Simulation summary

Formula  Space group  Case  Theory  Remark  net spin moment [μB/atom]
Nb2FeGa3  P63/mmc  (10-10) surface plane, 8.7 Å thick  HSE06  doubtful  0.4
PrTiGe  P4/nmm  -  TASK  -  1.7
Pd7Ni5  C2/m  (100) surface, 10.9 Å film  r²SCAN  -  0.6
TiPd4Ni3Ge4  P-42m  (001) surface plane, 19.2 Å thick  HSE06  -  0.2
Fe3Al2  Fdd2  (010) surface plane, 12.3 Å thick  HSE06  doubtful: the cells may differ in a second way, such as a distortion that only some of them made, so their differences needn't come from the stated change  1.5
Rh2Co8Pt  C2/m  -  r²SCAN  -  1.6
L12 FePd3  Pm-3m  (311) surface plane, 3.5 Å thick  r²SCAN  -  1.1
Ti4Fe2Ir4Pd2ZnGa3  Fmm2  -  PBEsol  -  0.1
BaMo2F8  Immm  (010) surface, 4.2 Å film  HSEsol  not the ground state  0.5
V2SnPt2Se10  Cm  -  rVV10  -  0.2
CoNi2Cu  P4/mmm  (110) surface plane, 3.5 Å thick  HSE12s  doubtful: the cells may be in different spin or electronic states, so their differences needn't come from the stated change  1.0
orthorhombic MnCoGe  -  (001) surface plane, 3.5 Å thick  PBEsol+SOC  -  1.5
YCo2Zn  R3m  (11-20) surface plane, 8.0 Å thick  LDA  -  0.5
CsVSe2  C2/c  -  r²SCAN  -  0.5
Cr8Co  I4/mmm  -  r2SCAN+rVV10  -  0.4
Cr2Ag2SbS6  C2/m  (010) surface plane, 10.7 Å thick  HISS  -  0.5
NpS2  P4/nmm  (001) surface plane, 7.5 Å thick  HSE06  -  1.3
GdCuO3  Pnma  (100) surface plane, 6.2 Å thick  HISS  -  1.4
Co4PtNi3  R3m  (11-20) surface plane, 3.8 Å thick  PBEsol  -  1.2
Mn3Fe2Co6Ge  Imm2  -  r²SCAN  -  1.9
CoPdSi  P4/nmm  (100) surface plane, 14.0 Å thick  r2SCAN+rVV10  -  0.1
Ti6C5  -  (110) thin film, about 9 Å thick, with niobium in place of the outermost titanium  HISS  -  0.1
Cs3RbIr2Cl2Br10  Pmm2  -  PBEsol  -  0.1
fluorite-type neptunium dihydride  -  (111) surface plane, 5.9 Å thick  rVV10  not the ground state  1.4